Simulation summary

4H-silver in P6₃/mmc, No. 194 was studied in LDA, where its density of states within about 0.2 eV of the Fermi level equals 0.278 states/eV per atom and its mean Fermi velocity equals 13.59 10⁵ m/s.
Within mBJ, rhombohedral perovskite lanthanum chromite (+3% equibiaxial strain in (101̄0)) (remark: doubtful) is found to have a hole mass (harmonic mean over directions) of 4.767 m_e.
C20H8S2 in P21/c was studied in HSE06+D3(BJ), where its computed smallest direct gap equals 2.565 eV.
C4H10Se in P21 (at 1 GPa) was studied in rVV10, where its electron effective mass equals 0.94 m_e.
Ba4Pd in Pm-3m was studied in HSE06, where its density of states within about 0.2 eV of the Fermi level equals 0.713 states/eV per atom, its shear modulus (Hill average) equals 8.03 GPa, its Young's modulus (Hill average) equals 20.21 GPa, its elastic constant C11 equals 23.81 GPa, its elastic constant C12 equals 9.02 GPa and its elastic constant C44 equals 8.48 GPa.
orthorhombic Lu₃NbO₇ in Pnma, No. 62 was studied in HSEsol, where its bulk modulus equals 155 GPa.
tetragonal Pb₂SSe in P4/mmm, No. 123 was studied in r2SCAN, where its volume equals 28.1 Å³/atom.
hexagonal SrAu₃Ni₂ in P6/mmm, No. 191 was studied in PBEsol, where its bulk modulus equals 125 GPa.
Within r2SCAN0, trigonal Sn₃Br₂I₄ in P3̄m1, No. 164 (at 6 GPa) is found to have a computed smallest direct gap of 2.454 eV.
monoclinic GeSi₁₃ in Cm, No. 8 (+0.8% [010] uniaxial strain) was studied in PBEsol, where its electron effective mass equals 0.26 m_e.
LiTiPtGa in P-43m was studied in TPSS, where its reflectance at 589 nm equals 52.59 %, its refractive index at 589 nm equals 3.902, its extinction coefficient at 589 nm equals 2.982, its refractive index at 193 nm equals 1.354 and its extinction coefficient at 193 nm equals 2.262.
Within r2SCAN, tetragonal K₂AlH₅ in P4/mmm, No. 123 is found to have a formation energy of -0.32 eV/atom.
Within rev-vdW-DF2, hexagonal arsenic pentachloride in P6₃/mmc, No. 194 (at the lattice parameters of SbCl₅) is found to have an electron effective mass of 0.57 m_e.
Within PET-MAD-S 1.6 (machine-learned potential), monoclinic In₂Cu₃SnSb₃ in Cm, No. 8 (-3% [010] uniaxial strain) is found to have a volume of 22.2 Å³/atom.
RuIr3Ni4Ge4 in P3m1 was studied in PET-OMat-S (machine-learned potential), where its bulk modulus equals 162 GPa.
TiNbPd8 in P4/m (at 6 GPa) was studied in PBEsol, where its volume equals 14.4 Å³/atom.
rhombohedral CdZnSeTe in R3m, No. 160 was studied in r2SCAN, where its formation energy equals -0.60 eV/atom.
Within HSE06, rhombohedral InAlO₃ in R3c, No. 161 (-3% equibiaxial strain in (101̄0)) is found to have a computed band gap of 4.18 eV.
Ga2SeS in Cm (-3% uniaxial strain along [100]) was studied in HSE06+D3, where its computed band gap equals 2.03 eV.
cubic CoPdAs in F4̄3m, No. 216 was studied in TASK, where its reflectance at 589 nm equals 43.63 %, its refractive index at 589 nm equals 2.305, its extinction coefficient at 589 nm equals 2.331, its refractive index at 193 nm equals 1.577 and its extinction coefficient at 193 nm equals 1.419.
Within r2SCAN, orthorhombic Fe₅Ge₂ in Ibam, No. 72 (-1% equibiaxial strain in (001)) (remark: doubtful: it relaxed to a cell whose proportions differ from the given one's by over 8%) is found to have a density of states within about 0.4 eV of the Fermi level of 0.591 states/eV per atom, a spin polarisation near the Fermi level of -39.99 %, a largest spin moment on one atom of 2.809 μB, an energy relative to the unstrained cell of 2.338 meV/atom and a mean in-plane stress, positive in tension of -2.628 GPa.
Within PBEsol+DMFT, rhombohedral Y₃TiCo₈ in R3m, No. 160 (at 2.5 GPa) is found to have a largest lasting moment of a d shell in the paramagnet of 0.362 μB, a largest instantaneous moment of a d shell of 1.653 μB and a mass enhancement of the quasiparticles of 1.583.
Within HSE06, LaAlS3 in R-3c (+3% uniaxial strain along [1-100], other dimensions held) is found to have an energy relative to the unstrained cell of 6.493 meV/atom and a uniaxial stress, positive in tension of 3.516 GPa.
Within SevenNet-l3i5 (machine-learned potential), trigonal Cd₅PbS₃Se₃ in P3m1, No. 156 is found to have a volume of 29.6 Å³/atom.
Within SevenNet-0 (machine-learned potential), monoclinic Fe₂Co₇Ni₃ in Cm, No. 8 is found to have a shear modulus (Hill average) of 63.69 GPa, a Young's modulus (Hill average) of 168.9 GPa, a Poisson's ratio (Hill average) of 0.326, a longitudinal speed of sound in a polycrystal of 5.298 km/s, a transverse speed of sound in a polycrystal of 2.692 km/s and an elastic Debye temperature of 403.6 K.
Within r2SCAN+rVV10, monoclinic HfMo₂Se₄Te₂ in Cm, No. 8 is found to have a volume of 23.7 Å³/atom.
orthorhombic Zr₃Mo₁₃ in Amm2, No. 38 was studied in HSE06 (remark: doubtful: it includes the strain energy of another functional's geometry), where its formation energy equals 0.05 eV/atom.
Within PBEsol, CdGaBiTe in R3m is found to have a density of states within about 0.2 eV of the Fermi level of 0.042 states/eV per atom.
monoclinic TaNb₄ in C2/m, No. 12 was studied in MACE-MPA-0 (machine-learned potential) (remark: without LO-TO splitting), where its highest zone-center phonon equals 176 cm-1.
Within PBEsol, rhombohedral Ba₂HfBiO₆ in R3̄, No. 148 is found to have a density of states within about 0.2 eV of the Fermi level of 0.246 states/eV per atom.
Within PET-MAD-S 1.6 (machine-learned potential), tetragonal Y₂SiCrO₈ in I4̄, No. 82 is found to have a volume of 11.4 Å³/atom.
Bi3S4 in R-3m (+0.8% biaxial strain in the (0001) plane) was studied in vdW-DF-cx, where its density of states within about 0.2 eV of the Fermi level equals 0.335 states/eV per atom.